Crystal & Case & Method & Remark & ¹⁷O NMR quadrupolar coupling parameter C_Q [MHz] \\
\hline
amorphous In-Ga oxide (In:Ga = 2:1) & O atom (bonded to 1 In and 2 Ga; to 2 In and 2 Ga without the defect; 2.84 Å from the defect) at an O vacancy holding one H (charge +1; as H on metal; the missing O was bonded to 1 In and 2 Ga; nearest metals Ga at 1.8 Å, Ga at 2.0 Å, In at 2.6 Å, In at 3.3 Å and In at 3.3 Å) & HSE06 on r²SCAN geometries & such values missed their lab check; a learned potential made the glass & 4.24 \\